{"compound": "Si2N2O", "space_group": "Cmc21", "system": "(010) surface plane, 8.3 Å thick", "method": "PBE0@PBE", "electron affinity [eV]": 2.79}
{"compound": "ordered Al0.2Sc0.8N", "space_group": "I4/m", "system": "(100) surface plane, 6.9 Å thick", "method": "r²SCAN", "electron affinity [eV]": 2.30}
{"compound": "orthorhombic ZnSiN2", "space_group": "Pna21", "system": "(100) surface, 5.2 Å film", "method": "HSE06@PBE", "electron affinity [eV]": 2.90}
{"compound": "3R-MoSe2", "space_group": "R3m", "system": "2D form, 1 monolayer", "method": "LDA", "electron affinity [eV]": 3.94}
{"compound": "tolbachite (CuCl2)", "system": "2D form, 1 monolayer", "method": "rSCAN", "electron affinity [eV]": 6.38}
{"compound": "Mg2ZnO3", "space_group": "P-3m1", "system": "(10-10) surface, 10.4 Å film", "method": "PBE+rVV10L", "electron affinity [eV]": 3.99}
{"compound": "Si2GeSn", "space_group": "P3m1", "system": "(11-20) surface, 4.1 Å film, hydrogen-capped", "method": "r²SCAN", "electron affinity [eV]": 2.53}
{"compound": "ordered Sn0.5Ge0.5Se", "space_group": "Pmc21", "system": "2D form, 2-layer-thick film", "method": "HSE06@PBE", "remark": "doubtful", "electron affinity [eV]": 3.73}
{"compound": "BiSbSe2Te", "space_group": "R3m", "system": "sheet, 2 layers", "method": "TPSS", "electron affinity [eV]": 4.74}
{"compound": "alpha-PbO2-type SnO2", "space_group": "Pbcn", "system": "(100) surface, 7.2 Å film", "method": "PBE", "electron affinity [eV]": 6.69, "experiment": "SnO2 (P42/mnm): electron affinity = 4.9 eV"}
{"compound": "ordered Sn0.5Ge0.5", "space_group": "F-43m", "system": "(110) surface plane, 4.4 Å layer with hydrogen surface passivation", "method": "PBE", "electron affinity [eV]": 3.52}
{"compound": "GaB2N2As", "space_group": "Cm", "system": "(010) surface plane, 6.0 Å thick", "method": "LDA", "remark": "doubtful: the cells may differ in a second way, such as a distortion that only some of them made, so their differences needn't come from the stated change", "electron affinity [eV]": 4.00}